NH2/NH3-terminated AlN(0001), with NH2 on 3/4 and NH3 on 1/4 of the topmost Al atoms, reaction N-H* + butanal → N-(butanal·H)*, 1.00 nm² surface unit cell; r²SCAN+rVV10 (remark: the polar slab has an unscreened field); length of the new H-O bond in the product 1.03 Å; length of the new C-N bond in the product 1.52 Å
amorphous WO3 with 4.1 OH/nm² (model of the native oxide on W), reaction hexyne → C6H9* + H* (by C-H scission; hexyne = 3-hexyne), 1.46 nm² surface unit cell; r²SCAN+rVV10 (remark: one patch of a glass that a learned potential made); length of the new H-O bond in the product 0.97 Å; length of the new C-O bond in the product 1.45 Å
amorphous TiO2 with 4.1 OH/nm², reaction C4H12NSi* + H2 → C4H13NSi + H* at a full inhibitor layer of bis(dimethylamino)dimethylsilane (bound by SiMe2(NMe2)2 + H* → SiC4H12N* + C2H7N; 2.0 per nm²), 1.46 nm² surface unit cell; r²SCAN+rVV10 (remark: one patch of a glass that a learned potential made); length of the new H-O bond in the product 0.96 Å
methylated amorphous SiO2 (a model of SiOCH), with 2.8 Si-CH3 and 1.4 OH per nm², reaction Hthd → thd* + H* (by O-H scission, opening one of the surface's Si-O bonds; Hthd = 2,2,6,6-tetramethyl-3,5-heptanedione (enol)), 1.45 nm² cell; r²SCAN+rVV10 (remark: one patch of a glass that a learned potential made; the slab may have a lower form); length of the new H-O bond in the product 0.97 Å; length of the new O-Si bond in the product 1.63 Å
Co native oxide surface model: wurtzite CoO(0001), 5.7 OH/nm², all bridging, reaction aniline → NHPh* + H* (by N-H scission), 1.40 nm² surface unit cell; r²SCAN+rVV10; length of the new H-O bond in the product 1.02 Å; length of the new N-Co bond in the product 2.00 Å
amorphous Al2O3 substrate (OH density 7.2/nm²) after the Ru(EtCp)2 precursor chemisorbs on O-H* and loses one ligand as EtCpH to leave O-Ru(EtCp)*, reaction Ru(EtCp)* + H2 → RuH(EtCp)* + H* (with that H on an atom that held the fragment), 1.11 nm² surface unit cell; r²SCAN+rVV10 (remark: one patch of a glass that a learned potential made; the slab has a lower form); length of the new H-O bond in the product 0.97 Å; length of the new Ru-H bond in the product 1.67 Å
model Ru native oxide: disordered RuO2 overlayer on Ru(0001), 3.8 OH per nm², reaction Hacac → C5H7O2* + H* (by C-H scission; Hacac = acetylacetone (enol)), 1.57 nm² surface unit cell; r²SCAN+rVV10 (remark: one patch of a glass that a learned potential made); length of the new H-O bond in the product 0.99 Å; length of the new C-O bond in the product 1.44 Å
TiN(111), with a full layer of O in the places of the next N, and H on one O in three, carrying the product of O-H* + RuO4 → O* and (RuO4·H)*, reaction RuO3(OH)* + H2 → RuHO2(OH)2*, 0.93 nm² surface unit cell; r²SCAN+rVV10 (remark: the reference surface relaxed to a lower form); length of the new H-O bond in the product 0.97 Å; length of the new Ru-H bond in the product 1.55 Å